1. NaAlSn₂P₄ [I4̄, tetragonal]: DFT-r2SCAN magnetic moment 0.00 μB per atom
2. TaAl₂Si [I4/mmm, tetragonal]: DFT-r2SCAN volume 15.1 Å³ per atom
3. KHgAsO₄ [Fdd2, orthorhombic]: at 0 K, r2SCAN largest clamped Pockels coefficient r 6.35 pm/V, largest clamped n³r over the permittivity along the field 3.82 pm/V, clamped n³r in the best direction 46.8 pm/V
4. Li2Th(CN2)3 [P3112]: DFT-r2SCAN formation energy -0.74 eV per atom
5. NaInTe₂ [I4/mcm, tetragonal]: DFT-HSE06 theoretical band gap 1.34 eV
6. CsHICl [Pbcm, orthorhombic]: r2SCAN+rVV10 density 3.51 g/cm³, energy above competing phases 16 meV/atom, cohesive energy 2.69 eV/atom
7. Ge2ICl7 [Cm]: r2SCAN+D4 formation energy -1.02 eV per atom
8. Ba(ClO2)2 [C2/m]: r2SCAN+rVV10 density 3.90 g/cm³, energy above competing phases 352 meV/atom, cohesive energy 3.31 eV/atom
9. AcGaAlH [P3m1, trigonal]: DFT-r2SCAN magnetic moment 0.00 μB per atom
10. RbBaInI₄ [I2₁2₁2₁, orthorhombic]: G0W0 with spin-orbit coupling theoretical band gap 4.46 eV
11. NiAs-type titanium monosulfide: DFT-PBEsol logarithmic mean energy of the phonons that couple 24.1 meV, London penetration depth without defects 70 nm, coherence length without defects 374 nm, product of λ and the phonons' mean square energy 370 meV²
12. Sc₂CuGe₂ [C2/m, monoclinic]: DFT-r2SCAN magnetic moment 0.08 μB per atom